Formula  Symmetry  Case  Functional  Remark  Result
barium orthotitanate (Ba2TiO4)  No. 14  point defect Ba_i  hybrid DFT (HSE06)  further charges may be stable  FWHM at 300 K of the luminescence from hole capture by a centre of charge +1 0.68 eV
CdYCsSe3  No. 63  point defect Mg_Y  r²SCAN+rVV10 with HSE06 band edges  -  emission FWHM at 300 K for electron capture in charge state 0 0.54 eV
Tm4O7BCl  No. 14  point defect Mg_Tm, site multiplicity 4, Wyckoff letter e, coordinates 0.32 0.61 0.78  r²SCAN with HSE06 band edges  further charges may be stable  emission FWHM at 300 K for electron capture in charge state 0 0.78 eV
TeSe  No. 1  point defect N_Se, 1a site at (0.73, 0.77, 0.84)  r²SCAN+rVV10 with HSE06 band edges  -  emission FWHM at 300 K for electron capture in charge state 0 0.29 eV